When Ag_4 cluster adsorbed on Ti(0001) (lowest-energy geometry found, no chemical reaction with the support) is calculated with r2SCAN+rVV10 (remark: this method missed its lab check; a larger cell may hold a lower, longer shape; the slab's magnetism may be an artefact), the per-atom dissociation energy of the supported cluster into isolated adatoms is 0.19 eV, the E_(N−1) + E1 − EN (adsorbed clusters and isolated adatom) is 0.25 eV, the excess energy per atom relative to the bulk metal is -0.03 eV, the mean adsorption energy per atom relative to free atoms (positive = exothermic) is 3.20 eV and the energy to split into supported clusters of 2 and 2 atoms is 0.22 eV.

When a Si dangling bond (backed by three Si) near the interface of SiO2 on Si(001) (model 3) (0.9 Å into the Si from interface 2) is calculated with HSE06 (remark: one site in one model), the spin-only total magnetic moment of the supercell, charge state 0 is 1 μ_B, the shortest bond distance from the Si atom, to a neighboring Si, charge state 0 is 2.347 Å, the IAO charge of the Si atom, charge state 0 is -0.02 e and the Hirshfeld spin moment of the Si atom carrying the most spin, charge state 0 is 0.57 μ_B.

When an ordered monolayer of the silanetriol C8H20O3Si (O-H* + R-Si(OH)3 → O-Si(OH)2R* + H2O, R = octyl) on α-quartz SiO2(0001) with a surface concentration of geminal silanols of 9.7 × 10¹⁴ cm⁻² is calculated with BEEF-vdW on rev-vdW-DF2 geometries (remark: not checked against measurements; the silanes aren't cross-linked; a small difference, which magnifies errors), the grafting energy per additional molecule between grafting densities of 3.25 and 4.87 nm⁻² (negative = favourable) is -0.8 eV.

We ran ωB97X-D3(BJ) on an intermediate of the gas-phase protolysis Ir(acac)(cod) + HI → Ir(cod)I + Hacac (singlet, whose only reacting bonds are the old Ir-O and the new Ir-I, off the path; Hacac: acetylacetone (enol), acac: acetylacetonate, cod: 1,5-cyclooctadiene) and found that its S − ΣS(free reactants) at 298 K, 1 bar is -155.4 J/(mol K), its Ir···H separation in the additional bonding contact between the reactants is 1.56 Å, its Mayer bond order of the additional Ir–H bond between the two reactants is 0.84 and its net charge of the first reactant fragment from Hirshfeld population analysis is 0.28 e.